Simulation summary

| Formula | Symmetry | System | Functional | Remark | Result |
|---|---|---|---|---|---|
| OH-terminated α-cristobalite SiO$_2$(101), 4.9 single SiOH/nm² | - | reaction O-Cu(acac)* + H2O → O-Cu(OH)* + Hacac (co-reactant's ligand exchange; following O-H* + Cu(acac)2 → O-Cu(acac)* + Hacac; the grafted Cu is bonded to one O of the surface), surface cell area 1.63 nm² | RPBE//r2SCAN+rVV10 | not checked against measurements | E$_{ads}$ of the unreacted molecule (negative = bound) -0.25 eV; ΔE$_{rxn}$ from the separated reactants to the separated products 0.58 eV; pre-desorption reaction energy, from separated reactants to adsorbed products 0.61 eV; desorption energy E$_{des}$ (gaseous product) -0.03 eV |
| Zn and Ti co-doped wurtzite GaN (16.7% and 16.7% of cation sites, respectively) | - | (0001) layer under equibiaxial strain of +2%, one Ga$_{32}$Zn$_8$Ti$_8$N$_{48}$ special quasi-random cell, domain-wall-free polarity inversion through the h-BN-like layered structure | r2SCAN | the same calculation in r2SCAN+rVV10 missed its lab check; real films switch at far lower fields | intrinsic coercive field from max. dE/dP along the path, forward switching 25.3 MV/cm; intrinsic coercive field from the maximum slope of the switching path, backward 25.0 MV/cm |
| Si dangling bond (back-bonded to two Ge and one Si) near the HfO$_2$/SiO$_2$/Si$_{0.75}$Ge$_{0.25}$(001) interface with Si$_{0.75}$Ge$_{0.25}$ strained to Si | - | 0.6 Å into the Si0.75Ge0.25 from interface 4, the lower (001) face of Si0.75Ge0.25 against SiO2, total charge 0, reaction: Si-F → bare Si + F in a nearby bond | r2SCAN + transition-state theory with a kT/h prefactor | one path at one site in one model; more than one step, with one saddle converged; not checked against measurements | log10 of the forward rate in s⁻¹ at 125 °C -17.2; log10 of the forward rate in s⁻¹ at 400 °C -4.7; log10 of the reverse rate in s⁻¹ at 125 °C 4.7; log10 of the reverse rate in s⁻¹ at 400 °C 8.3 |
| oxygen vacancy near the a-La$_2$O$_3$/a-HfO$_2$ interface | - | 5.4 Å deep in a-HfO$_2$ from interface 1, bonded to 3 Hf, for E$_F$ at the valence band edge of a-La$_2$O$_3$ and O$_2$ molecules as the reservoir | HISS | one site in one model; not converged with the cell's size; not checked against measurements | formation energy of the +1 charge state 2.26 eV |
| amorphous InGaZnO$_4$ | - | H atom (neighbours Zn at 1.68 Å (which has 3 O), In at 1.99 Å (4 O); nearest O at 2.80 and 2.90 Å) at an O vacancy holding one H (charge -1; as H on metal; the missing O was bonded to 3 In and 1 Zn; nearest metals In at 1.7 Å, Zn at 1.7 Å, In at 2.1 Å, In at 2.5 Å and Ga at 3.6 Å) | r2SCAN | such values missed their lab check, which had only other elements; a learned potential made the glass; it may ionize in a larger cell; metals trap two of the electrons, and in HSE06 such forms are almost never as stable as charge +1 | C_Q(²H) 0.045 MHz; asymmetry η$_Q$ of the quadrupole coupling tensor 0.52 |
| Al(CH$_3$)$_3$ adsorbed on the Mo(321) surface precovered with 6.3 × 10^14 Br atoms/cm² | - | 1.11 nm² surface supercell | RPBE//rev-vdW-DF2 | the same calculation in rev-vdW-DF2 missed its lab check on clean surfaces; an adsorbed state may be short-lived | E$_{ads}$ (negative if bound) 1.34 eV; ΔΔE_ads vs. clean surface (positive = weaker binding) 2.63 eV |
| MoOCl$_4$* → MoCl$_4$* + O* step on Si-terminated t-MoSi$_2$(112) at a CH$_3$ precoverage of 6.5 nm⁻² | - | 1.24 nm² surface supercell | rev-vdW-DF2 | this method missed its lab check on clean surfaces' barriers; the layer has a lower arrangement that the search missed; the saddle has no imaginary mode on a rigid slab; the surface itself rearranges; the layer rearranges into a higher form than its reference, and a lower one may exist; may include a further rebuilding of the surface; any barrier to entering the layer is left out | transition-state energy relative to the gas-phase reactant 0.05 eV |
| cleavage of the Si-N bond in Si(NH$_2$)$_3$-N(SiH$_3$)$_2$ (Si3N4 cluster model) by aqueous HF in the presence of H$_3$PO$_4$ | - | extra explicit H2O: 3, etchant: 1 mol/L, preassociated, mechanism: associative | PBE0-D3(BJ)/SMD//B3LYP-D4 | this method missed its lab check; no saddle was found, so a constrained structure stands in for it | Gibbs energy of the fifth transition state relative to the separated reactants (Si-O forms, 25 °C) -44.3 kJ/mol |
| rutile SnO2 | P42/mnm | Ru on Sn's site, charge +1, spin 3/2, about D2h symmetry, nucleus: Sn with 6 O at 2.06 to 2.13 Å, 3.74 Å from the atom with the most spin, mean of 4 alike | r2SCAN on HSE06 geometries | the isotropic part lacks core polarization | isotropic component of the tin-119 hyperfine tensor -9.94 MHz; anisotropic part (A∥ − a)/2 of the ¹¹⁹Sn hyperfine interaction -1.31 MHz |
| gas-phase proton-transfer reaction SiH$_2$Cl$_2$ + PH$_3$ → PH$_2$SiH$_2$Cl + HCl | - | - | r2SCAN-D4//ωB97X-D3(BJ) | - | enthalpy change of the reaction at 298 K 71.5 kJ mol⁻¹ |
| clean α-Al$_2$O$_3$(0001) surface | - | etch step CH3Cl(g) → CH3 (on 1 O) + Cl (on 1 Al), with the surface's O-Al and O-Al formed (CH3Cl breaking its C-Cl bond), surface unit cell of 1.37 nm² | RPBE//r2SCAN+rVV10 | not checked against measurements | energy barrier from the adsorbed state 1.26 eV; energy of the transition state relative to the isolated reactants 0.91 eV; reverse reaction barrier 1.94 eV |
| MoC | P-6m2 | Ag on C's site | PBEsol on r2SCAN geometries | not checked against measurements | heat of solution of silver (references: bulk Ag, diamond-phase carbon) 8.78 eV |
| gaseous Si(NiPr2) | - | name: (diisopropylamido)silicon | binary-encounter-Bethe (BEB) theory on G0W0 levels//ωB97X-D3(BJ) | not checked against measurements | total ionisation cross section σ$_{ion}$ for 8 eV electrons 0.467 Å²; total ionisation cross section σ$_{ion}$ for 10 eV electrons 1.15 Å²; total ionisation cross section σ$_{ion}$ for 12 eV electrons 2.14 Å²; total ionisation cross section σ$_{ion}$ for 15 eV electrons 4.59 Å²; total ionisation cross section σ$_{ion}$ for 20 eV electrons 9.97 Å²; total ionisation cross section σ$_{ion}$ for 30 eV electrons 17.4 Å² |
| HCO adsorbed on Ir(111) precovered with 1.9 (Cp) per nm² | - | 1.61 nm² cell | rev-vdW-DF2 | the layer has a lower arrangement that the search missed | net QTAIM charge on the adsorbate -0.36 e; adsorption-induced work function change -0.04 eV; wavenumber of the stiffest harmonic adsorbate mode 2836 cm-1 |
| the reactant complex of the gas-phase protolysis SiCl2(OH)2 + H2O → SiCl(OH)3 + HCl | - | singlet | PBE0-D3(BJ)//ωB97X-D3(BJ) | not checked against measurements | H$_{rel}$ (298 K, separated reactants as zero) -31.1 kJ mol⁻¹ |
| product complex of the gas-phase ligand exchange Zr(N(CH3)2)4 + Si2H6 → ZrH(N(CH3)2)3 + CH3N(CH3)SiH2SiH3 | - | in the singlet electronic state | PW6B95-D3(BJ)//ωB97X-D3(BJ) | not checked against measurements | H$_{rel}$ (298 K, separated reactants as zero) -11.6 kJ mol⁻¹ |